DFT results

| Crystal | Symmetry | System | Method | Remark | Result |
|---|---|---|---|---|---|
| wurtzite AlN | P63mc | Hg on Al's site, charge 0, spin 1/2, about C3v symmetry | r²SCAN on HSE06 geometries | - | spin population summed over all Al atoms 0.01 electrons; spin population summed over all Hg atoms 0.10 electrons; spin population summed over all N atoms 0.89 electrons |
| vanadium trialuminide | I4/mmm | D0₂₂, shear (001)/[110], all other stress components relaxed | GGA-PBEsol | the same calculation in r2SCAN missed its lab check; in r2SCAN an instability sets in before the peak | theoretical shear strength at the first true-stress peak 16.9 GPa |
| a regular Si-Si bond near the interface of SiO2 on relaxed Si0.25Ge0.75(001) | - | 0.4 Å into the Si0.25Ge0.75 from interface 1, at a site bonded to 1 Ge + 1 O + 2 Si, Fermi level at the VBM of Si0.25Ge0.75 | HISS | one site in one model; not checked against measurements | formation energy referenced to the neutral as-built site, charge state 0 0.00 eV |
| interstitial H near the SiO$_2$/Si(001) interface | - | bonded to 2 Si (charge +1) or 1 Si (charge -1), 0.5 Å into Si from interface 1 | TASK | one site in one model; its depth differs with its charge; the same calculation in HSE06 missed its lab check | disproportionation energy U_eff for 2 D^q → D^(q+1) + D^(q−1), q = 0 0.05 eV |
| a free-standing (100) film of 6 cation layers cut from polar orthorhombic (Pca21) Hf0.5Zr0.5O2 | - | polar axis c, Hf and Zr in alternate planes, with 1 × (O added as a peroxide) on each face per 26 Å² cell | LDA on r²SCAN+rVV10 geometries | not checked against measurements; the bare film is only metastable | chemisorption energy per O from O$_2$ as a peroxo species on the bare film (negative when favoured) -0.396 eV |
| BPSG (Si$_{28}$B$_6$P$_4$O$_{75}$ model, Si:B:P = 14:3:2) | - | reaction B-O + CH3OH → B-OCH3 + H-O of one molecule with one B-O bond, one typical site, d(B–O) = 1.35 Å, ∠B–O–Si = 149°, attacked B coordination 3 O, leaving O coordination 1 B + 1 Si | transition-state theory on r²SCAN+rVV10 | not checked against measurements; the glass is a bond-switching model; the attacked bond doesn't fully break; no tunnelling or back reaction | base-10 logarithm of the ZPE-inclusive rate prefactor in s⁻¹ at 25 °C 15.1; log10 of the first-order rate constant in s⁻¹ at 400 °C for a molecule adjacent to the bond 4.6; base-10 logarithm of the ZPE-inclusive rate prefactor in s⁻¹ at 400 °C 14.0; log10 of the first-order rate constant in s⁻¹ at 900 °C for a molecule adjacent to the bond 8.3; base-10 logarithm of the ZPE-inclusive rate prefactor in s⁻¹ at 900 °C 13.7 |
| monoclinic ZrO2 | P21/c | Cl on O's site next to La on Zr's site, charge 0, on the O site with 3 Zr at 2.05 to 2.16 Å, atom: O with 2 Zr at 1.98 to 2.14 Å and 1 La at 2.25 Å, 2.2 Å from the defect | r²SCAN | - | QTAIM atomic charge of O in the ground state -1.29 e; change in O Bader charge relative to the perfect crystal 0.01 e |
| gaseous Nb(SiMe3)Cl4⁺ | - | doublet, rearranged, cation of: tetrachloro(trimethylsilyl)niobium | ωB97X-D3(BJ) | - | Hirshfeld partial charge on niobium 0.73 e; lowest Hirshfeld partial charge on any Cl atom -0.10 e; highest net charge on an individual chlorine atom from Hirshfeld population analysis 0.02 e; spin population (Hirshfeld) of the niobium atom 0.78; lowest spin population on an individual chlorine atom from Hirshfeld analysis 0.02; maximum Hirshfeld spin population on a single Cl atom 0.09 |
| (100)-oriented Si$_{0.5}$Ge$_{0.5}$ with a 2×1 surface whose dimer atoms each carry one F | - | etch step (*Si)GeF3 + HF(g) → *SiH + GeF4(g) (HF breaking the last Ge-Si back bond; once the site has reacted with 2 F2), at the Ge that starts bonded to F at 1.70, F at 1.76, F at 1.76, F at 2.27 and Si at 2.37 Å, whose 2.37 Å bond breaks, 1.22 nm² cell | r²SCAN+rVV10 | may include the relief of strain in an etched pit; one random arrangement of the alloy; other bonds change too | d(Si–H) of the new bond in the product 1.48 Å |
| reaction MoH2Cp2* → MoHCp2* + H* on Mo(110) precovered with 1.7 (Cp) per nm² | - | simulation cell of 1.75 nm² in the surface plane | optB88-vdW//rev-vdW-DF2 | the same calculation in rev-vdW-DF2 missed its lab check on clean surfaces' barriers; an adsorbate's ring lies on the surface, and has nearly left its metal | intrinsic activation energy of the surface step, from the adsorbed reactant 0.21 eV |
| vapor-phase conversion of SiH(CH$_3$)$_2$(N(CH$_3$)$_2$) to SiH$_2$(CH$_3$)(N(CH$_3$)$_2$) through ligand exchange with AlH$_3$ (coproduct AlH$_2$(CH$_3$)) | - | - | transition-state theory with Eckart tunneling on PW6B95-D3(BJ)//ωB97X-D3(BJ) | not checked against measurements | log₁₀ of the rate coefficient in cm³ molecule⁻¹ s⁻¹ at 100 °C in the high-pressure limit -21.1; log₁₀ of the rate coefficient in cm³ molecule⁻¹ s⁻¹ at 200 °C in the high-pressure limit -19.8; log₁₀ of the rate coefficient in cm³ molecule⁻¹ s⁻¹ at 300 °C in the high-pressure limit -18.9; log₁₀ of the rate coefficient in cm³ molecule⁻¹ s⁻¹ at 400 °C in the high-pressure limit -18.2 |
| amorphous SiBCN network in which 8% of the atoms are hydrogen (simulation cell Si$_{28}$B$_{24}$N$_{54}$C$_8$H$_{10}$) | - | reaction Si-C + CH3OH → Si-OCH3 + H-C of one molecule with one Si-C bond, at one 1.77 Å bond picked for a low product, with the attacked Si bonded to 2 N and 1 C, and the leaving C to 1 B and 2 Si at angles of 110° and 117° to the bond | PBE0-D3(BJ) on r²SCAN+rVV10 geometries | the same calculation in r2SCAN+rVV10 missed its lab check on reaction energies; the glass is a bond-switching model; other bonds change too; this glass's gap and easiest reactions may be those of defects; the molecule splits at another bond first; the attacked bond doesn't fully break | ΔE$_{rxn}$ (vs. free molecule + empty glass, negative = favourable) -3.10 eV |
| Al7BN8 | Cm | interstitial C, an ordered alloy | DD-RSH-CAM | - | shortest C–N separation, defect charge +1 1.24 Å |
| (Sc, P) co-doped anatase TiO$_2$ (1 Sc_Ti + 1 P_Ti in 16 f.u.) | - | lowest-energy configuration found, zero stress, space group P1 | r²SCAN+rVV10 | not checked against measurements | Δr$_{max}$(O) from the ideal site 0.60 Å |
| gas-phase dissociative ionization e⁻ + WCl5(NHtBu) → WCl4(NHtBu) + Cl⁺ + 2 e⁻ | - | - | PBE0-D3(BJ)//ωB97X-D3(BJ) | not checked against measurements | thermochemical threshold E$_{th}$(0 K) 14.98 eV |
| cleavage of Si$_3$H$_8$* into SiH$_3$SiH$_2$SiH$_2$* and H* on CoSi(100) with Co/Si termination and 1.9 preadsorbed EtCp per nm² | - | simulation cell of 1.56 nm² in the surface plane | optB88-vdW//rev-vdW-DF2 | the same calculation in rev-vdW-DF2 missed its lab check on clean surfaces' barriers; the barrier may be too low, as DFT didn't follow the whole path | E$_{TS}$ − E(separately adsorbed products) 0.98 eV; E$_{TS}$ relative to the gas-phase reactant -2.16 eV |
| CaF2(111) | - | ligand transfer F* + HCl → Cl* + HF, which hands Cl to a top Ca atom (originally bonded to 7 F), 1.52 nm² cell | r²SCAN+rVV10 | - | bond length of the newly formed Cl–Ca bond in the product state 2.81 Å |
| α-quartz SiO$_2$(0001), fully dehydroxylated, Si–O–Si bridged | - | etch step (*O)2SiF2 + HF(g) → (*O)SiF3 + *OH (HF breaking the Si-O back bond; once the site has reacted with 2 HF), periodic slab with a lateral area of 1.44 nm² | r²SCAN+rVV10 | charges from the smooth valence density | AIM atomic charge of the reacting Si at the TS geometry 3.29 e; AIM atomic charge of the reacting O at the TS geometry -1.56 e; AIM atomic charge of the reacting F at the TS geometry -0.79 e; AIM atomic charge of the reacting H at the TS geometry 0.71 e |
| Pt | Fm-3m | Os on Pt's site at the 1/2⟨110⟩ 60° dislocation, Burgers vector 1/2⟨110⟩, line along ⟨110⟩, glide plane (111), one defect per 8.3 Å of line | r²SCAN on PBEsol geometries | this method missed its lab check in other metals; only the best place tried, as it's hardly bound or is repelled | binding energy to the dislocation (positive = attractive) -0.01 eV |
| a-In-Ga-O (cation ratio In:Ga = 3:1) | - | In atom (bonded to 5 O; 3.79 Å from the defect) at interstitial H (charge +1; as a hydroxyl; nearest metals Ga at 2.4 Å, In at 2.6 Å, In at 2.7 Å, In at 2.9 Å and In at 3.1 Å) | r²SCAN | not checked against measurements; a learned potential made the glass; without the cell's charged background, about 0.2 eV higher per unit of positive charge; with the core hole its sign may differ | initial-state chemical shift of the In 1s binding energy from its mean in the defect-free film -0.36 eV; initial-state ΔBE(In 1s) vs. the same atom without the defect 0.01 eV |
| hydrolytic Si–N scission mediated by aqueous NH$_3$ in a Si(NHSiH$_3$)(NH$_2$)$_2$-NHSiH$_3$ cluster representing silicon nitride | - | 3 additional explicit water molecules, 1 M etchant, associative mechanism | LC-ωPBE-D3(BJ)/SMD//B3LYP-D4 | this method missed its lab check; in ωB97M-V/SMD it lies below a neighboring minimum, so is no barrier from that side | Gibbs free energy of TS2 (2 H transfers) relative to the separated reactants at 25 °C 54.4 kJ mol⁻¹; G$_{rel}$ of the 4th TS (Si–N bond-breaking step, 25 °C, separated reactants as reference) 31.0 kJ mol⁻¹ |
| 4H-silicon carbide | - | La on the C site (LaC), La_C(h) in 4H, charge state +2, 1 unpaired e⁻, off-center relaxation, phonon scattering by free carriers omitted, N = 1×10^20 cm^-3, orientationally averaged | PBEsol (partly with r²SCAN force constants) + T-matrix and Boltzmann transport | the same calculation in r2SCAN missed its lab check on dopants that give free carriers; the defect's scattering is probably a little low; leaves out scattering by the defect's spin or reorientation; from a small supercell, whose images affect the defect strongly; sensitive to a small gap between the defect's levels | κ$_{ph}$ at 300 K for a 20 nm phonon-boundary scattering length 20.5 W m⁻¹ K⁻¹; κ$_{ph}$ at 300 K for a 100 nm phonon-boundary scattering length 37.4 W m⁻¹ K⁻¹; κ$_{ph}$ at 300 K for a 1000 nm phonon-boundary scattering length 53.4 W m⁻¹ K⁻¹ |
| hydroxylated monoclinic HfO2(-111), with 2.3 terminal OH and 2.3 bridging OH per nm² | - | C atom (bonded to O and 2 C; one of 2 alike) of intact adsorbed 2,2,6,6-tetramethyl-3,5-heptanedione (enol), coverage 0.57 per nm² | PBEsol ΔSCF on r²SCAN+rVV10 geometries | not checked against measurements; at best metastable, as a reacted form is lower; less sure, as electrons probably drifted into a level that the hole pulls down | core-level C 1s binding-energy shift (relative to C bonded to O and 2 C in gaseous Hthd, a mean over 2 such atoms) 0.13 eV |
| amorphous In-Ga-Zn oxide (In:Ga:Zn = 2:3:1) | - | O atom (bonded to 1 In and 2 Ga; 3.81 Å from the defect) at an O vacancy (charge 0; the missing O was bonded to 1 In and 2 Ga; nearest metals Ga at 1.6 Å, In at 1.7 Å, Ga at 2.2 Å, Zn at 2.9 Å and In at 3.1 Å) | HSE06 on r²SCAN geometries | such values missed their lab check; a learned potential made the glass | ¹⁷O quadrupolar coupling constant C_Q 4.83 MHz |
| vacant O site in amorphous In–Ga–Zn oxide (In:Ga:Zn = 2:1:1) | - | E$_F$ at CBM, ½O$_2$ as reference state, 171-atom structure no. 2 | HSE06 (relaxed in HSE06) | a learned potential made the glass; not checked against measurements | formation energy at the most stable site in charge state +2 1.74 eV |
| NH/TiN(111) (1 ML, bulk-continuation N sites) | - | intact adsorbed ZrCl4, θ = 1.08 nm⁻² | r²SCAN on r²SCAN+rVV10 geometries | an idealized termination | work function of the adsorbate-covered surface 5.81 eV |
| clean β-Mo$_2$N(001) slab | - | ordered monolayer of the thiol C8H18S (R-SH → RS* + ½ H2, R = octyl), Γ = 3.69 molecules nm⁻², 2/cell | BEEF-vdW on rev-vdW-DF2 geometries | not checked against measurements; r2SCAN+rVV10's magnetism here may be an artefact; the uncoated surface has a lower, rebuilt form | SAM formation energy per molecule vs the unfunctionalized surface and gas-phase precursor (negative if exothermic) -2.31 eV |
| (001)-oriented polar orthorhombic ZrO$_2$ (space group Pca2_1) between short-circuited (111)-oriented aluminum electrodes | - | single-domain film of 8 cation layers, sharp interfaces, fcc Al electrodes strained to the film lattice, P relative to cubic fluorite | PBEsol on r²SCAN+rVV10 geometries | not checked against measurements; the electrode is strained by up to 6.5% | internal electric field along the film normal (positive along the polarization) 1.3 MV/cm |
| the reaction Zr(CH3)CpCl2* → ZrCpCl2* + CH3* on Al-terminated D023-ZrAl3(110) | - | - | RPBE//rev-vdW-DF2 | this method puts whole depositions too far uphill | Δ$_r$E for separately adsorbed species -0.73 eV |
| transition state in the aqueous oxidation of the Ge-Si bond of GeH2(SiH3)-SiH3 (a cluster model of SiGe) by H2O2 | - | no further explicit waters, etchant at 1 mol/L, one-step oxidation; at this point: Ge-O forms, Si-O forms, Ge-Si breaks and O-O breaks | ωB97M-V/SMD//B3LYP-D4 | - | WBI(Ge–Si_leaving) 0.94; IAO net charge q(Ge) of the central atom 0.03 e; IAO charge q(Si) of the leaving atom 0.52 e; Wiberg index for the partially formed Ge-O bond 0.04 |
| wet-etch step in which aqueous OH⁻ breaks the Ge-Si bond of the SiGe cluster model GeH$_2$(SiH$_3$)-SiH$_3$ | - | etchant at 1 mol/L, no additional explicit waters, direct adduct-free path | PBE0-D3(BJ)/SMD//B3LYP-D4 | this method missed its lab check; with so few waters the separated reactants lie too high, so the etchant seems too reactive | ΔG(separated reactants → reactant complex) at 25 °C 17.2 kJ mol⁻¹; G$_{rel}$ of the intermediate after bond scission and attachment of a new group to the center (25 °C, reference: separated reactants) 50.6 kJ mol⁻¹; free energy of the hydrogen-transfer transition state TS2 with respect to the isolated reactants at 25 °C 71.0 kJ mol⁻¹; Gibbs free energy of the product complex relative to the separated reactants at 25 °C 24.6 kJ mol⁻¹ |
| clean TiC(100) surface | - | ordered monolayer of the phosphonic acid C8H19O3P (R-PO(OH)2 → RPO3H* + ½ H2, R = octyl), Γ = 4.29 molecules nm⁻², 2/cell | rev-vdW-DF2 | this kind of calculation missed its lab check; such changes were mostly too negative | coating-induced work function change -0.22 eV |